Within MACE-MPA-0 (machine-learned potential), CoPt2NiSi4 (space group Pm) is found to have a lowest zone-centre optic mode frequency (negative when imaginary) of 68.20 cm^-1.
Within PBE+D3(BJ), SiCO4 (space group Cmmm) is found to have a lowest zone-centre optic mode frequency (negative when imaginary) of -724.4 cm^-1.
Pd2SeTe (space group P-6m2) was studied in PET-MAD-S 1.6 (machine-learned potential), where its lowest zone-centre optic mode frequency (negative when imaginary) equals 73.28 cm^-1.
CdZnTe2 (space group R3m) (+1% biaxial strain in the (0001) plane) was studied in PET-OMat-S (machine-learned potential), where its lowest zone-centre optic mode frequency (negative when imaginary) equals 32.65 cm^-1.